Compound; Case; Method; Remark; Initial-state E_B(defective) − E_B(pristine) for W 4f, averaged over 2 atoms 4.2 Å from the defect center [eV]; Initial-state E_B(defective) − E_B(pristine) for Se 3d, averaged over 2 atoms 4.2 Å from the defect center [eV]; Se 3d binding energy shift relative to defect-free bulk in the initial-state approximation (single atom 4.8 Å from the defect centre) [eV]
2H-tungsten diselenide; Cl_Se–Ta_W pair, 2H polytype, at the measured lattice, charge 0; r²SCAN; such values missed their lab check, which had only other elements; -0.11; 0.06; 0.11